Within HSE, Hf2Cu2Si2AsP in P4mm is found to have a bulk modulus of 140 GPa.
Within r²SCAN, spinel MgTi2O4 (biaxial ε∥ = +3%, (110) plane) is found to have a volume of 11 Å³ per atom.
Within r²SCAN, CaIr2SiSn in No. 107 is found to have a theoretical band gap of 0.0 eV.
Within HSE, Zn2Hg2SeTe3 in P3m1 is found to have a theoretical band gap of 0.3 eV.
VFe4 in I4/mmm was studied in PET-OMat-S (machine-learned potential), where its volume equals 12 Å³ per atom.
Ga2Al4P5As in No. 156 was studied in r²SCAN+D3(BJ), where its hole mass (harmonic mean over directions) equals 0.373 m_e.
Within bond-order (force field), ZnTe in No. 181 ([0001]–[1-100] shear strain: +4.5%) (remark: doubtful: it relaxed to a cell whose proportions differ from the given one's by over 8%) is found to have a lowest optical phonon at the zone centre (negative if imaginary) of 33.71 cm⁻¹.
Within r²SCAN+rVV10, AlSiTe3 in No. 162 is found to have a lattice constant a of 6.863 Å, a lattice constant c of 7.149 Å, a density of 4.987 g/cm³ and a mean distance to the nearest neighbour of 2.530 Å.
KNaCs2Se2 in No. 99 was studied in TASK, where its hole mass (harmonic mean over directions) equals 2.371 m_e and its median energy of the optical transitions equals 7.670 eV.
Within LDA, In5AlP4As2 in No. 156 is found to have a formation energy of -0.3 eV per atom.
TiRh5 in No. 65 (under 5 GPa pressure) was studied in PET-MAD-S 1.6 (machine-learned potential), where its lowest optical phonon at the zone centre (negative if imaginary) equals 138.3 cm⁻¹.
CsKPbF6 in P3m1 was studied in vdW-DF3-opt2, where its highest zone-centre vibration of the computed cell equals 477.2 cm⁻¹.